Simulation summary

PW6B95-D3(BJ)//ωB97X-D3(BJ) gives the gas-phase silylation TiCl4 + Si2Cl6 → Ti(SiCl3)Cl3 + SiCl4 (remark: not checked against measurements) a H(TS) − H(separated reactants) at 298 K on the singlet (S = 0) surface of 192.5 kJ/mol.

LAK + Landauer transport gives the Σ9 (221)[1-10] symmetric tilt grain boundary in rock-salt TaC (remark: the same calculation in r2SCAN missed its lab check on pure metals' clean boundaries) an AR of 1.35 fΩ m², an average probability of electron reflection of 60.3 % and a specific Landauer conductance (per unit area) of 0.4468 ×10¹⁵ S/m².

harmonic transition-state theory on r²SCAN+rVV10//rev-vdW-DF2 gives the reaction CN* → C* + N* on Si-terminated TiSi(210) (axes b < c < a) (remark: the same calculation in rev-vdW-DF2 missed its lab check on barriers; the surface itself rearranges) a log10(k_rev/s⁻¹) at 300 °C, per site at unit coverages of -1.9.

binary-encounter-Bethe (BEB) theory on Hartree-Fock orbitals with an ωB97M-V threshold predicts that gaseous Zn(OSiH3) (name: (siloxo)zinc) (remark: not checked against measurements) has a Maxwellian electron-impact ionization rate coefficient at T_e = 2 eV of 2.5e-16 m³/s, a Maxwellian electron-impact ionization rate coefficient at T_e = 3 eV of 1.9e-15 m³/s, a Maxwellian electron-impact ionization rate coefficient at T_e = 5 eV of 1.2e-14 m³/s and a Maxwellian electron-impact ionization rate coefficient at T_e = 10 eV of 5.8e-14 m³/s.

r²SCAN+rVV10 gives a surface Rh atom (bonded to 9 Rh, and to Cl of the adsorbate; level with the adsorbate-free surface's top heavy atom; one of 3 alike) beside the adsorbed product of the step HfCl4 → HfCl3* + Cl* on bare Rh(111) slab (coverage 1.01 per nm²) (remark: the product may have lower forms) a lower end of the Rh–Rh bond-length range of 2.63 Å, a longest Rh–Rh bond length of 2.74 Å and a bond length between surface Rh and adsorbate Cl of 2.43 Å.

rev-vdW-DF2//r²SCAN+rVV10 predicts that the etch step (*O)2Si(OH)2 + HF(g) → (*O)SiF(OH)2 + *OH (HF breaking the Si-O back bond) on α-quartz SiO₂(0001) with 9.7 OH per nm², all in geminal Si(OH)2 pairs (1.44 nm² cell) (remark: not checked against measurements) has a binding energy of the reactant on the surface before reaction (negative if bound) of -0.55 eV, a reaction energy relative to the separated reactants of 0.11 eV and an energy of reaction at the most stable site found, referenced to the separated reactants of -0.15 eV.

optB88-vdW//rev-vdW-DF2 gives the decomposition of chemisorbed or physisorbed Al(CH₃)Cl to surface-bound Al(CH₃) and Cl on Al/Sc-terminated Al₃Sc(111) (remark: the same calculation in rev-vdW-DF2 missed its lab check) an intrinsic activation energy of the surface step, from the adsorbed reactant of 0.20 eV.

B2GP-PLYP-D3(BJ)//ωB97X-D3(BJ) predicts that the gas-phase dissociation Hf(OMe)4(CO) → Hf(OMe)4 + CO (remark: not checked against measurements) has a 0 K bond dissociation energy of 0.11 eV.

rev-vdW-DF2 predicts that a cluster of 3 Sn atoms on the bare AlN(10-10) surface (lowest form found, unreacted with the surface) (remark: the same calculation in r2SCAN+rVV10 missed its lab check) has an energy gain per atom on clustering of isolated adatoms (positive if clustering is favorable) of 0.45 eV and a binding energy of one atom to the rest of the adsorbed cluster, relative to an isolated adatom (positive if bound) of 0.89 eV.

HSE06 on r²SCAN geometries gives Si₃Ge (P-4m2) containing 1.5×10²¹ Al atoms/cm³ in place of 12.5% of the Ge atoms (ordered alloy, periodic array of neutral dopants, at the undoped r2SCAN lattice, no spin-orbit coupling) (remark: this method missed its lab check) a hole optical effective mass of 0.379 m0 and an unscreened plasma frequency of 2.34 eV.

RPBE//rev-vdW-DF2 predicts that HCl adsorbed on silicon-terminated CoSi₂(111) after deposition of 16.1 at./nm² of silicon (1.12 nm² cell) (remark: the same calculation in rev-vdW-DF2 missed its lab check on clean surfaces) has a surface binding energy of the adsorbate, E_b (negative if bound) of 0.04 eV and an adsorption energy difference from the bare surface (positive if weaker) of 0.04 eV.

r2SCAN meta-GGA predicts that IrAl [Pm-3m, no. 221] (remark: not checked against measurements) has an area-normalized bulk ballistic conductance G_bal/A along [1-10] at 300 K of 0.306 ×10¹⁵ S/m².